DFT results

monoclinic Ti2SiGe(100) surface [C2/m], thickness t = 8.7 Å
functional: r²SCAN
remark: doubtful: it includes the strain energy of another functional's geometry
surface energy: 1.04 J/m2